PET-MAD-S 1.6 (machine-learned potential) predicts that B2 ruthenium monoaluminide [Pm$\bar{3}$m, #221] (+1.5% shear, axes [001] and [110]) has a strain-induced change in total energy of 1.214 meV atom⁻¹ and a τ of 1.913 GPa.

DFT-r2SCAN gives GeSi$_2$O$_6$ [C222, #21] (under biaxial strain of +0.8% in the (001) plane) a strain-induced change in total energy of 0.544 meV atom⁻¹ and a ⟨σ$_∥$⟩ (tension positive) of 0.956 GPa.

DFT-r2SCAN predicts that Co$_4$RhNiAl$_6$ [Imm2, #44] (uniaxial strain ε = +1% along [001]) (remark: doubtful) has a strain-induced change in total energy of 0.963 meV atom⁻¹ and a longitudinal stress in uniaxial tension (+) or compression (−) of 2.781 GPa.

SevenNet-0 (machine-learned potential) predicts that beta-moly disilicide (+3% axial strain along [0001] at fixed cross-section) has a strain-induced change in total energy of 8.097 meV atom⁻¹ and a longitudinal stress in uniaxial tension (+) or compression (−) of 5.971 GPa.